Simulation summary

Nb2VCN2 (P3m1), neutral V vacancy (next to 3 C and 3 N), 48-atom cell by PBEsol => density of states within about 0.4 eV of the Fermi level 0.414 states/eV per atom
hexagonal Ba2Sr3Ga5Sn (P-6m2, No. 187), v_Ga (q = 0) defect (3-fold site), 33-atom supercell by HSE06 => density of states within about 0.4 eV of the Fermi level 0.221 states/eV per atom
SrSbO3 (R3) by LDA (remark: doubtful: it includes the strain energy of another functional's geometry) => energy of formation -2.3 eV per atom
tetragonal YCo2P2(100) surface (P4/nmm, No. 129), thickness t = 3.9 Å by PBEsol+SOC (remark: doubtful: it includes the strain energy of another functional's geometry) => surface energy 1.6 J/m²
orthorhombic Ca2PF(010) surface (Pmmn, No. 59), thickness t = 10.6 Å by PET-MAD-S 1.6 (machine-learned potential) => surface energy 0.9 J/m²
tetragonal RuNbO4(100) surface (P-421m, No. 113), thickness t = 7.2 Å by r²SCAN+D3(BJ) => density of states within about 0.2 eV of the Fermi level 0.475 states/eV per atom
orthorhombic ordered AlP0.5As0.25Sb0.25 (Amm2, No. 38), Te_As defect, 1/6 substitution by HSE06 (remark: doubtful) => substitution energy 1.1 eV
tetragonal Ta2Ru3IrAl2 (P4mm, No. 99), Ta_Al (q = 0) defect (next to 8 Ru), 32-atom supercell by r2SCAN => mean outward shift of the defect site's first shell of neighbours 0.017 Å, largest shift of a host atom 0.074 Å
hexagonal Ti4SnBiN2 (P-6m2, No. 187) by r2SCAN => lattice constant a 3.235 Å, lattice constant c 13.23 Å
rhombohedral ordered AlP0.2Sb0.8(11-20) surface (R3m, No. 160), thickness t = 6.4 Å by HISS => electron affinity 4.8 eV
tetragonal MgZr2Sn (I4/mmm, No. 139) by MACE-MPA-0 (machine-learned potential) => volume 22 Å³ per atom
H2Cd2SO6 (C2/c) by r2SCAN => lattice constant a 11.60 Å, lattice constant b 7.753 Å, lattice constant c 6.486 Å, β of the conventional cell 116.8 °
CaGeO3 wollastonite (P-1, No. 2), Fe_Ge defect (site 3 of 3), 1/6 substitution by DD-r²SCANH => calculated widest gap near the Fermi level 4.075 eV, calculated gap between filled and empty levels 4.075 eV, net spin moment of the cell 4 μB, largest spin moment on one atom 3.371 μB
tetragonal ordered NaIn0.5Ga0.5Se2(100) surface (I-4, No. 82), thickness t = 16.8 Å by optB88-vdW => ionization potential 5.6 eV
rhombohedral TiTa5C3 (R3, No. 146) by PBEsol => density of states within about 0.4 eV of the Fermi level 0.507 states/eV per atom
cubic FeSi (Pm-3m, No. 221) by HSE03 => density of states within about 0.4 eV of the Fermi level 0.088 states/eV per atom